Formula  Space group  System  Theory  Remark  Result
BiYNa2S4  C2  -  HSE06 with spin-orbit coupling  -  minimum direct gap minus fundamental gap from HSE06 with spin-orbit coupling 0.04 eV; E_g(HSE06) − E_g(HSE06+SOC) 1.00 eV
LaCaNaF6  P3  -  hybrid DFT (HSE06)  -  E_f -3.92 eV per atom
YNiPt  P63/mmc  -  DFT (r2SCAN)  -  B_0 124 GPa
C5N3Cl3  Cmcm  -  r2SCAN+D4  -  crystallographic density D_x 1.76 g/cm^3; energy relative to the most stable decomposition products 213 meV per atom
Sn2YNaSe4  C2/m  -  HSEsol  -  calculated energy band gap 1.44 eV
Ni5Ba6O16  Cm  -  r2SCAN+U  -  E_f -1.87 eV per atom
VTaMnZnO6  R3  -  DFT (r2SCAN)  -  average volume per atom 10.8 A^3/atom
Ag13Mg7  Imm2  -  DFT (r2SCAN)  -  average volume per atom 18.0 A^3/atom
Ce4Ni2C4N  Pmmm  -  DFT (r2SCAN)  the magnetic order is undecided  total magnetic moment per atom 0.09 Bohr magnetons per atom
InNaTe2  R-3m  -  hybrid DFT (HSE06)  -  calculated lowest direct bandgap 0.88 eV
Pb2O4Te  C2/m  -  DFT (PBE)  -  crystallographic density D_x 6.92 g/cm^3; energy relative to the most stable decomposition products 46 meV per atom; cohesive energy E_c 4.03 eV per atom
Ca2BaP2  I4/mmm  -  DFT (r2SCAN)  -  average volume per atom 30.4 A^3/atom
Tl2CN2  C2/m  -  r2SCAN+rVV10  -  average volume per atom 20.9 A^3/atom
Mg2BaSb2  P-3m1  -  derived from diffusion Monte Carlo on cohesion (with LDA's fixed nodes, against r2SCAN+rVV10)  -  decrease in cohesive energy E_coh with diffusion Monte Carlo (DMC) 0.25 eV per atom
LiAsTeS  Pm  -  r2SCAN+D4  -  E_f -0.57 eV per atom
CrMoO4  Cmmm  transition: Curie  PBE+U fit to orders, Monte Carlo  -  T_C (energy-mapping method) 234 K